Calculated properties

a single Pt adatom on Ag(111) under 1.5% of biaxial compression | r²SCAN+rVV10 (remark: this method missed its lab check on metal adatoms) | adsorption energy from the free atom (negative if bound) -3.996 eV
diamond (C), Al(C)-Sn(C) associate, charge 0, spin 1/2, about Cs symmetry, nucleus: C with 4 C at 1.50 to 1.55 Å, 4.33 Å from the atom with the most spin, mean of 2 alike | DD-PBE0 on HSE06 geometries | isotropic ¹³C hyperfine coupling a 17.1 MHz | axial ¹³C hyperfine coupling b (A∥ = a + 2b) 1.67 MHz | net spin on the atom (in its Voronoi cell) 0.016 electrons
InMe3 adsorbed on Ge(111), with one H on each top Ge atom, coverage 0.80 per nm², reacted: split into InC2H6 (on Ge) and CH4 (with H from the surface, unbound), 1 In-C bond opened | rev-vdW-DF2//r²SCAN+rVV10 (remark: not checked against measurements; other products may be lower) | reactive adsorption energy from the gas (negative if exothermic) -1.58 eV
layered hexagonal GaN (flatness imposed) with an P content of 2.08% on the anion sublattice, stress-free, Ga48PN47 cell | r²SCAN+rVV10 (remark: not checked against measurements) | energy relative to the wurtzite phase 493.3 meV per formula unit